Simulation summary

trigonal Au1 Ga1 Te2 in P3m1, #156, (11-20) surface, 6.6-Å-thick slab | DFT (LDA) | ionization potential: 5.29 eV
orthorhombic H4 O3 Sr1 in Pmc2_1, #26, freestanding sheet, number of layers: 1 | PBE+D3(BJ) | E_form: -1.56 eV per atom
monoclinic Ge2 Sn1 Te3 in Cm, #8, Sb_Sn defect, 1 in every 4 substituted | DFT-r2SCAN | ΔE_sub: 1.08 eV
monoclinic Ga1 In3 Se4 in Pm, #6, freestanding sheet, number of layers: 2 | PBE+D3(BJ) | average nearest-neighbour interatomic distance: 2.587 Å | distance between the outermost atomic planes: 13.60 Å | average interlayer spacing: 8.250 Å